compound; space group; case; theory; Wad on Cu(001) (PBEsol) [J/m^2]
VW4B3; I4/mcm; partner: Cu(001); PBEsol; 4.40